Simulation summary

Formula & Symmetry & Case & Functional & Result \\
\hline
trigonal GaBNP & P3m1, No. 156 & same cell size and shape as AlBNP & rev-vdW-DF2 & calculated E_gap 0.00 eV \\
Hf2SiC3 & Cm & - & PBEsol & formation energy 0.24 eV atom⁻¹ \\